DFT results

- tetragonal (P42/nmc) ZrO2 with Al on 6.25% of the cation sites and compensating vacancies on 1.56% of the O sites, clamped to the polar phase's (001) plane at -1% biaxial strain, in its own lowest orientation, one quasi-random Zr30Al2O63 cell: DFT (LDA) (remark: not checked against measurements) calculated band gap (counting any defect levels) 3.91 eV
- Al-substituted polar orthorhombic HfO2 with Al on 12.5% of cation sites and 3.12% of the O sites vacant to compensate it, fully relaxed, single Hf28Al4O62 SQS: hybrid DFT (HSE06) (remark: not checked against measurements; a more distorted form of the stress-free polar phase is lower) calculated band gap (counting any defect levels) 5.54 eV
- Al0.67Sc0.33N:O in the held-flat layered hexagonal structure, O on 12.5% of anion sites, compensating cation vacancies on 4.17% of cation sites, fully relaxed, single Al30Sc16N42O6 SQS: HSE06 on r2SCAN+rVV10 geometries (remark: this method missed its lab check) calculated band gap (counting any defect levels) 3.15 eV
- P42/nmc tetragonal HfO2, Dy on 6.25% of cation sites, compensating O vacancies on 1.56% of O sites, fully relaxed, single Hf30Dy2O63 SQS: DFT-PBEsol (remark: not checked against measurements; 4f levels left out) calculated band gap (counting any defect levels) 4.38 eV
- GaN in the zinc blende structure with zinc occupying 12.5% of the cation sites and compensating vacancies at 4.17% of the nitrogen sites, fully relaxed, single Ga42Zn6N46 SQS: DFT (r2SCAN) (remark: the same calculation in HSE06 missed its lab check) calculated band gap (counting any defect levels) 0.90 eV
- rutile-type TiO2 with 1 Sn substituted for Ti per 8 formula units, (101) film coherently strained to MoO2, space group P1: DD-PBE0 on r2SCAN+rVV10 geometries (remark: not checked against measurements; for one orientation of the dopants) calculated band gap 3.51 eV
- wurtzite AlN with Lu on 33.3% of the cation sites, (0001) film at -3% biaxial strain, one quasi-random Al32Lu16N48 cell: DFT (r2SCAN) (remark: the same calculation in HSE06 missed its lab check) calculated band gap (counting any defect levels) 3.71 eV
- wurtzite-structure AlN with an overall cation-site B fraction of 25% and the dopants filling adjacent cation layers along c in turn, Al36B12N48 cell at its equilibrium lattice parameters: DFT (r2SCAN) (remark: the same calculation in HSE06 missed its lab check) calculated band gap (counting any defect levels) 3.92 eV